1. silicon (Si), Fe_i–Zn_Si center, charge -1, spin 3/2, about C3v symmetry, nucleus: Si with 4 Si at 2.34 to 2.37 Å, 4.44 Å from the atom with the most spin, mean of 6 alike: r2SCAN on HSE06 geometries spin density integrated over the atom's Voronoi cell 0.009 electrons
2. β-silicon nitride, C_N–C_N center, charge -1, spin 1/2, on the N site with 3 Si at a mean 1.73 Å and the N site with 3 Si at a mean 1.73 Å, about C3h symmetry, nucleus: Si with 3 N at 1.74 to 1.76 Å and 1 C at 1.78 Å, 1.78 Å from the atom with the most spin, mean of 6 alike: PBEsol on HSE06 geometries (remark: this charge is never the stable one) spin density integrated over the atom's Voronoi cell 0.017 electrons
3. baddeleyite-type hafnium oxide, Ru_Hf, charge +2, spin 1, about C1 symmetry, nucleus: Hf with 7 O at 2.03 to 2.23 Å, 3.43 Å from the atom with the most spin: HSE06 spin density integrated over the atom's Voronoi cell 0.002 electrons, net p-electron spin within the atom's projector augmented-wave sphere 0.001 electrons
4. 4H-silicon carbide (P63mc, #186), O_i–N_i center, 4H polytype, charge +2, spin 1/2, about Cs symmetry, nucleus: Si with 4 C at 1.86 to 1.97 Å, 2.81 Å from the atom with the most spin, mean of 2 alike: r2SCAN on HSE06 geometries spin density integrated over the atom's Voronoi cell 0.041 electrons
5. α-quartz silica, Ge_Si–Ge_Si center, charge -1, spin 1/2, about C1 symmetry, nucleus: Si with 4 O at 1.58 to 1.63 Å, 3.2 Å from the atom with the most spin: r2SCAN on HSE06 geometries (remark: this charge is never the stable one) spin density integrated over the atom's Voronoi cell 0.004 electrons